Formula; Space group; Functional; Volume [Å³/atom]
Al3P2As; Imm2; GFN1-xTB (tight binding); 21